Simulation summary

monoclinic Bi$_{3}$SbS$_{2}$Se$_{4}$ in Pm / r²SCAN+D3(BJ) / mean electron effective mass 0.20 electron masses
trigonal PdAuSnBi in P3m1, (11$\bar{2}$0) facet, 4.3 Å film / BLYP / work function 3.5 eV
tetragonal AgSO$_{4}$ in I$\bar{4}$, (100) facet, 5.9 Å film / DFT-r2SCAN / density of states within about 0.2 eV of the Fermi level 0.654 states/eV per atom
tetragonal Nb$_{4}$Ru$_{4}$CN$_{3}$ in I4mm / DFT-PBEsol / density of states within about 0.4 eV of the Fermi level 0.677 states/eV per atom / shear modulus (Hill average) 165.3 GPa / Young's modulus (Hill average) 420.3 GPa / highest zone-centre vibration of the computed cell 695.2 cm⁻¹ / energy of mixing from NbRuN and NbRuC in the P4/nmm structure 1.794 meV/atom / Poisson's ratio (Hill average) 0.272
rhombohedral PtPd$_{3}$Bi$_{8}$ in R$\bar{3}$, (0001) facet, 11.7 Å film / optB86b-vdW / work function 4.0 eV
VPd9Sn2 in P4/mmm, Si substituting for Sn, 1 in 4 / DFT-HSE06 (remark: doubtful) / net spin moment of the cell 3.654 μB
rhombohedral Sc$_{2}$SnAs in R$\bar{3}$m, neutral scandium-on-tin antisite (ScSn), 28-atom cell, from the pure elements / DFT-HSE06 (remark: doubtful: it includes the strain energy of another functional's geometry) / formation energy 2.1 eV
hexagonal SrPt$_{3}$Si$_{2}$ in P6/mmm, tin-for-silicon substitution (SnSi), 1 in 12 / DFT-PBEsol / density of states within about 0.4 eV of the Fermi level 0.480 states/eV per atom
Ti3VCN3 in R3m, (11-20) surface, 4.4 Å film / DFT-r2SCAN / mean distance to the nearest neighbour 2.009 Å / distance between the film's outermost nuclei 3.051 Å / shortest distance between two atoms 1.943 Å
stannite-type Cu$_{2}$HgSiTe$_{4}$, molybdenum-for-silicon substitution (MoSi), 1 in 5 / DFT-HSE06 / lattice constant a 6.163 Å / lattice constant c 11.96 Å / mean distance from the doped site to its 4 nearest neighbours 2.622 Å / change in volume per atom 0.640 %
hexagonal SrAg$_{3}$Al$_{2}$ in P6/mmm, indium-for-silver substitution (InAg), 1 in 18 / DFT-r2SCAN / substitution energy -0.1 eV
orthorhombic Sr$_{2}$CaAu in Pnma / DFT-r2SCAN / lattice constant a 8.015 Å / lattice constant b 10.62 Å / lattice constant c 7.231 Å / density 4.450 g/cm³ / mean distance to the nearest neighbour 3.109 Å / shortest distance between two atoms 2.969 Å
trigonal AuAgCuIn in P3m1, (11$\bar{2}$0) facet, 6.0 Å film / DFT-HSE06 / theoretical band gap 0.0 eV
monoclinic Ni$_{3}$Si$_{4}$ in C2/m, (010) facet, 3.6 Å film / DFT-PBEsol / density of states within about 0.2 eV of the Fermi level 0.417 states/eV per atom
tetragonal TiWRu$_{3}$Co$_{3}$ in P$\bar{4}$m2 / DFT-r2SCAN / lattice constant a 3.707 Å / lattice constant c 7.383 Å
hexagonal SrPt$_{3}$Ga$_{2}$ in P6/mmm, neutral gallium-site vacancy (VGa), 36-atom cell / DFT-HSE06 / density of states within about 0.4 eV of the Fermi level 0.266 states/eV per atom
tetragonal ordered Sr$_{0.5}$Ca$_{0.5}$CuF$_{4}$ in I$\bar{4}$, chromium-for-copper substitution (CrCu) (site 2 of 2), 1 in 8 / DD-r²SCANH / theoretical gap between filled and empty levels 3.765 eV / net spin moment of the cell 9 μB / largest spin moment on one atom 2.611 μB
trigonal La$_{2}$Cu$_{6}$P$_{3}$ in P31m, neutral copper-site vacancy (VCu) (10-fold site), 33-atom cell, from the pure elements / PET-MAD-S 1.6 (machine-learned potential) / formation energy 0.5 eV
Mg4Rh2Ag3 in P-3m1, (10-10) surface, 3.8 Å film / DFT (LDA) (remark: doubtful) / density of states within about 0.2 eV of the Fermi level 0.353 states/eV per atom
monoclinic InGa$_{6}$P$_{3}$Sb$_{4}$ in Cm, neutral indium self-interstitial ($\mathrm{In_{i}}$), 42-atom cell, from the pure elements / r²SCAN+SOC (remark: doubtful: it includes the strain energy of another functional's geometry) / formation energy 1.8 eV
cubic V$_{6}$IrNi in Pm$\bar{3}$, cobalt-for-nickel substitution ($\mathrm{Co_{Ni}}$), 1 in 4 / HISS / density of states within about 0.4 eV of the Fermi level 0.577 states/eV per atom
trigonal WMoC in P$\bar{3}$m1, (10$\bar{1}$0) facet, 7.9 Å film / MACE-MPA-0 (machine-learned potential) / surface energy 3.1 J/m²
tetragonal Nb$_{3}$Au$_{2}$ in I4/mmm / N12-SX / density of states within about 0.4 eV of the Fermi level 0.465 states/eV per atom
trigonal Nb$_{4}$CoNi$_{7}$ in P$\bar{3}$m1 / PET-OMat-S (machine-learned potential) / shear modulus (Hill average) 80.19 GPa / Young's modulus (Hill average) 211.9 GPa / highest zone-centre vibration of the computed cell 373.3 cm⁻¹ / energy of mixing from NbCo2 and NbNi2 in the P63/mmc structure 4.526 meV/atom / Poisson's ratio (Hill average) 0.321 / longitudinal speed of sound in a polycrystal 5.828 km/s
antiperovskite Y$_{3}$AlC, mercury-for-aluminum substitution (HgAl), 1 in 8 / optB86b-vdW (remark: doubtful) / net spin moment of the cell 0.004 μB / largest spin moment on one atom 0.000 μB
Zr2TaSe4STe in Cm / r²SCAN+D3(BJ) / density 6.209 g/cm³ / mean distance to the nearest neighbour 2.618 Å / lattice constant a 19.17 Å / lattice constant b 3.674 Å / lattice constant c 6.372 Å / β of the conventional cell 90.41 °
Al2Fe25 in R-3m, far pair / DFT-r2SCAN / shortest distance between the two Al atoms 4.473 Å
orthorhombic Zr$_{2}$TiIr$_{2}$In$_{3}$ in Amm2, (010) facet, 19.3 Å film / HISS (remark: doubtful: it includes the strain energy of another functional's geometry) / surface energy 2.1 J/m²
AuAl2, (311) film, about 13 Å thick, with Ga for the outermost Al / DFT-r2SCAN / work function 4.7 eV
orthorhombic Ni$_{7}$PtCu in Fmm2 / EAM (force field) / volume 11 Å³ per atom
W2Ga2Al7, (010) film, about 12 Å thick (on the ordered crystal's own axes), with Cd for the outermost Ga / DFT-r2SCAN / density of states within about 0.2 eV of the Fermi level 0.464 states/eV per atom
trigonal YCuSe$_{2}$ in P3m1 / DFT-PBEsol / formation energy -1.2 eV per atom